Computed values

Task: estimate the GGA-PBEsol result for ZrTiTa2Mo6 (Amm2) (-1% biaxial strain in the (001) plane).
Answer: density of states N(E) averaged over approximately EF ± 0.2 eV 0.821 states/eV per atom, strain-induced change in total energy 3.193 meV per atom and average in-plane normal stress (+ tensile, − compressive) -3.317 GPa